DFT results

MgRuNi2C (P4/mmm) / hybrid DFT (HSE06) / DOS within ~0.2 eV of E_F: 0.103 states/eV per atom / VRH shear modulus G: 109.5 GPa / VRH-averaged elastic modulus E: 279.6 GPa / C11: 343.1 GPa / C12: 108.5 GPa / C13: 117.5 GPa
Zn3PrBi2 (P-3m1), ε_biax = +2.4% in the (0001) plane / SOGGA / net spin moment: 0.4 μ_B/atom
TaWMo2C4 (P3m1), at a pressure of 4.5 GPa / DFT (PBEsol) / volume: 10 Å³ per atom
W2VSnS8 (Imm2) / r2SCAN+rVV10 (remark: doubtful: it includes the strain energy of another functional's geometry) / formation enthalpy: -0.7 eV/atom